A neutral native Bi interstitial in barium platinum bismuth oxide BaPtBiO₆ in P312 (27-atom cell, μ_i = μ_i(pure element)) was studied in WC (remark: doubtful: it includes the strain energy of another functional's geometry), where its E_form equals -2.62 eV.
Within optB88-vdW, a neutral Ni-on-Pt antisite (next to 7 Al and 1 Ni) in Pt3NiCuAl7 in Amm2 (24-atom cell, from the pure elements) (remark: doubtful: it includes the strain energy of another functional's geometry) is found to have an E_form of 1.20 eV.
Within r²SCAN, a neutral O interstitial in CuGe₂P₃ in Imm2 (30-atom cell, μ_i = μ_i(pure element)) is found to have an E_form of -1.24 eV.
Within GGA-PBEsol, a neutral In vacancy (site 1 of 2) in thallium indium iodide TlIn₄I₅ in R3̄m (30-atom cell, μ_i = μ_i(pure element)) is found to have an E_form of 0.49 eV.
A neutral Al vacancy in TiFeNiAl in F-43m (32-atom cell, from the pure elements) was studied in r²SCAN+rVV10, where its E_form equals 4.40 eV.
A neutral H interstitial in MnBaPF in P4/nmm (32-atom cell, μ_i = μ_i(pure element)) was studied in r²SCAN (remark: doubtful), where its E_form equals 0.36 eV.
A neutral Bi-on-Y antisite in Y2BiSbO8 in Cmmm (24-atom cell, from the pure elements) was studied in r²SCAN, where its E_form equals 7.01 eV.
Within HSE06, a neutral Ga vacancy in Co-Ga-Sn compound Co₂Ga₂Sn in P3̄m1 (30-atom cell, μ_i = μ_i(pure element)) (remark: doubtful: it includes the strain energy of another functional's geometry) is found to have an E_form of -1.13 eV.
A neutral Zn vacancy (site 3 of 3) in scandium zinc indium oxide ScZn₃InO₆ in R3m (33-atom cell, μ_i = μ_i(pure element)) was studied in r²SCAN (remark: doubtful: the cell, or its vacuum, may be too small for this result), where its E_form equals 5.51 eV.
A neutral Au interstitial in CoAuIn3 in P3m1 (30-atom cell, from the pure elements) was studied in r²SCAN, where its E_form equals 1.25 eV.
A neutral Pd vacancy (next to 4 Pd and 8 Pt) in Ir-Pt-Pd compound IrPt₄Pd₃ in C2/m (32-atom cell, μ_i = μ_i(pure element)) was studied in optB88-vdW (remark: doubtful: it includes the strain energy of another functional's geometry), where its E_form equals 0.99 eV.
A neutral Cl vacancy in Al2Te2ClI in Cm (36-atom cell, from the pure elements) was studied in rVV10, where its E_form equals 3.39 eV.
A neutral P vacancy (next to 3 Cu) in calcium gold copper phosphide Ca₂AuCuP₂ in P6̄m2 (24-atom cell, μ_i = μ_i(pure element)) was studied in PET-OMAD-S (machine-learned potential), where its E_form equals 3.70 eV.
Within optB88-vdW, a neutral Sn antisite on the S site (site 5 of 9) in PtSn₄S₉Se in P3m1 (45-atom cell, μ_i = μ_i(pure element)) (remark: doubtful: it includes the strain energy of another functional's geometry) is found to have an E_form of 1.44 eV.
Within PET-OMat-S (machine-learned potential), a neutral Hg vacancy (site 3 of 3) in ordered Hg₀.₃₇₅Zn₀.₆₂₅S₀.₈₇₅Se₀.₁₂₅ in P3m1 (48-atom cell, μ_i = μ_i(pure element)) is found to have an E_form of 1.75 eV.
A neutral Se vacancy (next to 3 Ge and 3 Sn) in Sn₂GeSeTe₂ in P3m1 (48-atom cell, μ_i = μ_i(pure element)) was studied in N12 (remark: doubtful: it includes the strain energy of another functional's geometry), where its E_form equals 2.30 eV.